First-principles data

1. Cl at the Σ5 (310)[001] symmetric tilt grain boundary of Ir (fcc), solute coverage 1.07 atoms/nm²: RPBE (remark: the same calculation in r2SCAN missed its lab check) minimum segregation energy over all sites, relative to the most stable bulk Ir site (negative if bound) -2.13 eV